DFT results

- zircon-type LuVO4 (space group I41/amd): DFT-r2SCAN mass per unit volume 6.26 g/cm3, energy relative to competing phases -207 meV per atom, cohesive energy per atom 6.61 eV atom⁻¹; vs experimental value: density 6.266 g/cm³ (zircon-type, single crystal, 296 K, X-ray density, single-crystal X-ray diffraction)
- L12 MnPt3: DFT-r2SCAN net spin moment 1.1 μB per atom; vs experimental value: saturation moment per atom 1.03 μB (Cu3Au type, 77 K)
- KAsTe (space group R-3m): DFT-r2SCAN mass per unit volume 3.55 g/cm3, energy relative to competing phases -3 meV per atom, cohesive energy per atom 2.70 eV atom⁻¹
- Cs2La2AsS2 (space group R-3m): optB86b-vdW cell volume per atom 38 Å^3/atom